Calculated properties

Formula	Symmetry	Theory	Remark	Result	observed
CaZn(SCN)4	I-4	DFT-r2SCAN	-	average volume per atom 19.8 A^3/atom	-
F5Rb2Sb	Cmcm	DFT-r2SCAN	-	mass density 4.32 g/cm^3; energy relative to the most stable decomposition products -57 meV per atom; cohesive energy 3.88 eV/atom	-
Zr2Ir	I4/mcm	r2SCAN+rVV10, from the Fermi surface	-	direction-averaged plasma frequency 3.44 eV	-
AlNi2	P-3m1	DFT-r2SCAN	-	signed spin polarisation of the current (majority +, minority −) 0.0 %; ħω_p (minimum over directions) 5.40 eV; intraband plasma frequency maximised over crystal directions 5.70 eV; average product of resistivity and electron mean free path (ρ × λ) 8.3 10⁻¹⁶ Ω m²; ρλ along the best axis 7.7 10⁻¹⁶ Ω m²; resistivity–mean free path product along the least favorable axis 8.5 10⁻¹⁶ Ω m²	-
GeLi3	Fm-3m	isotropic Eliashberg theory in PBEsol	-	superconducting Tc within the isotropic approximation to Eliashberg theory 0.7 K	-
Os4Sb12Sr	Im-3	PBEsol, quasi-harmonic to first order	-	average αL (PBEsol, 300–1000 K) 8.5 10⁻⁶/K; average linear thermal expansion coefficient at 300 K (PBEsol) 8.1 10⁻⁶/K; GGA-PBEsol mean Grüneisen coefficient at 300 K 1.53; (∂P/∂T)_V at 300 K from PBEsol 2.59 MPa/K	-
CsFO3W	Cm	PBE0	-	calculated Eg 4.07 eV	-
Mg3Cd	P63/mmc	DFT-r2SCAN	-	enthalpy of formation -0.08 eV/atom	formation enthalpy -22.6 kJ/mol for Mg3Cd (DO19)
InAlF4	P4/mmm	DFT-HSE06	-	calculated smallest direct gap 4.12 eV	-
KNO5Ti3	Cmcm	r2SCAN+rVV10	without LO-TO splitting	maximum zone-center phonon frequency (no LO-TO splitting) 747 cm⁻¹	-
BrISr	Pnma	r2SCAN, of the electrons alone, at long wavelengths	-	Δn 0.002; refractive index 1.981	-
half-Heusler AuMgSn	-	phonons alone in PBEsol, at 300 K, with spin-orbit coupling	-	electron-phonon resistivity at 300 K (SOC included) 8.41 uOhm cm; conduction-electron mean free path at 300 K with spin-orbit effects included 15.6 nm	-